First-principles data

Q: What does LAK on r²SCAN geometries give for an H atom (neighbours In at 1.71 Å (which has 3 O); nearest O at 2.88 and 3.12 Å) at an O vacancy holding two H (charge +2; as one H on metal and a hydroxyl; the missing O was bonded to 2 In and 1 Zn; nearest metals In at 2.0 Å, Zn at 2.5 Å, Zn at 2.8 Å, Zn at 3.7 Å and Ga at 4.0 Å) in a-InGaZnO4 at a low density of 4.75 g/cm³ (remark: such values missed their lab check, which had only other elements; a learned potential made the glass; includes a lasting rearrangement of the glass)?
A: The quadrupole coupling C_Q of ²H is 0.065 MHz and the field-gradient asymmetry η is 0.01.